Calculated properties

Task: estimate the vdW-DF-C09 result for TeSe2 (space group R-3m, No. 166) ((0001) in-plane biaxial strain of +2%).
Answer: calculated E_gap 0.0 eV

Task: estimate the r²SCAN result for Hf3N (space group R-3c, No. 167).
Answer: average volume per atom 17 A^3/atom

Q: What does PBEsol on HSE06 bands+SOC give for BSi2P (space group I-42d, No. 122) (remark: doubtful)?
A: The hole drift mobility μp (⊥ c, T = 300 K) is 661.8 cm2/V·s, the c-axis μp at room temperature is 724.7 cm2/V·s, the μh along the stress axis at room temperature is 661.8 cm2/V·s and the mean hole mobility transverse to the applied stress at room temperature is 693.2 cm2/V·s.

Task: estimate the HSE06 result for CsRbLi2Te2 (space group P4mm, No. 99).
Answer: electron effective mass 0.26 m_e

Task: estimate the PBEsol result for CO2 (space group Cc, No. 9).
Answer: calculated Eg (direct) 7.335 eV

Task: estimate the PET-OMAD-S+D3(BJ) (machine-learned potential) result for YZnPS (space group R-3m, No. 166).
Answer: bulk elastic modulus 59 GPa

Q: What does HSE06 give for Na2LiInBr2Cl4 (space group P1) (+1.6% uniaxial strain along [100], other dimensions held)?
A: The calculated Eg (direct) is 4.631 eV.

Task: estimate the r²SCAN result for TaHfMo2P4 (space group Pmm2, No. 25).
Answer: density of states within about 0.2 eV of the Fermi energy 0.340 states/eV per atom

Task: estimate the HSE06 result for LiZn2GaS4 (space group I-42m, No. 121).
Answer: formation energy from the elements -1.1 eV atom⁻¹

Q: What does PBEsol give for Ba2ZnO2Cl2 (space group C2/m, No. 12)?
A: The Voigt–Reuss–Hill shear modulus is 18.35 GPa, the modulus of elasticity (Hill average) is 47.84 GPa, the Poisson's ratio (Hill) is 0.303, the aggregate compressional wave velocity VP is 3.729 km/s, the vt (polycrystal) is 1.980 km/s and the Debye characteristic temperature from elastic data is 233.5 K.

Task: estimate the PBEsol result for HfZrGe2O8 (space group I-4m2, No. 119) ((100) in-plane biaxial strain of -1.5%).
Answer: E(ε) − E(0) 8.212 meV/atom and average of the two in-plane principal stresses (tension taken as positive) -7.719 GPa

Task: estimate the AM05 result for MoN (space group P63/mmc) (+0.75% uniaxial strain along [0001]).
Answer: density of states within about 0.2 eV of the Fermi energy 0.376 states/eV per atom, E(ε) − E(0) 1.184 meV/atom and σ_uniaxial (tensile > 0) 5.485 GPa